Computed values

At the r²SCAN level, an In atom (bonded to 5 O; 2.90 Å from the defect) at interstitial H (charge -1; as a hydroxyl; nearest metals Ga at 2.6 Å, Ga at 2.7 Å, Zn at 2.8 Å, In at 2.9 Å and In at 3.0 Å) in amorphous InGaZnO4 of low density (5.53 g/cm³) (remark: not checked against measurements; a learned potential made the glass; metals trap two of the electrons, and in HSE06 such forms are almost never as stable as charge +1; includes a lasting rearrangement of the glass; without the cell's charged background, about 0.2 eV higher per unit of positive charge; with the core hole its sign may differ) shows an initial-state In 1s binding-energy shift (relative to its element's mean in the defect-free film) of -0.06 eV and an initial-state In 1s binding-energy shift (relative to the same atom without the defect) of -0.04 eV.